Calculated properties

When a (10-11) grain boundary in Ru with O in hole 1 is calculated with LDA (VASP, on a learned potential's structure, mesh ang: 32), the GB segregation energy E_seg per defect is -1.33 eV and the grain-boundary energy γ_GB is -0.99 J/m2.
When CH2O leaving H3Si-OCH2F is calculated with ωB97M-V (Psi4, basis: jun-cc-pV(Q+d)Z), the activation energy is 1.334 eV.